Q: What does PET-OMAD-S (machine-learned potential) give for InSb (Immm) (under biaxial strain of -1.5% in the (100) plane)?
A: The E(ε) − E(0) is 3.481 meV per atom and the direction-averaged in-plane stress σip (positive for tension) is -1.416 GPa.

Q: What does PBE+D3(BJ) give for Pd3In4Sn (P4mm)?
A: The volumetric mass density is 9.388 g/cm³, the mean nearest-neighbour distance is 2.845 Å, the length of lattice vector a is 3.215 Å, the c-axis lattice parameter is 15.36 Å and the average distance from the Pd site to its first coordination shell is 2.990 Å.

Q: What does Stillinger-Weber (force field) give for HgS2TeZn2 (P3m1)?
A: The lowest zone-centre optic mode frequency (negative when imaginary) is 50.36 1/cm.

Q: What does Tersoff (force field) give for Ge5Si3 (P3m1)?
A: The volume is 22 Å³ per atom.

Q: What does DFT-PBE give for AlRu2Ti (Fm-3m) (same cell size and shape as TiNi2Al)?
A: The K0 is 311 GPa.

Q: What does rev-vdW-DF2 give for PbSnSbF (Amm2)?
A: The volume is 27 Å³ per atom.

Task: estimate the SevenNet-0 (machine-learned potential) result for Ca3S4Zn (Pm-3m).
Answer: lowest zone-centre optic mode frequency (negative when imaginary) -147.1 1/cm

Task: estimate the vdW-DF-cx result for GeSiO4 (C2/m) (at 6 GPa).
Answer: orientationally averaged effective hole mass (harmonic average) 1.256 m_e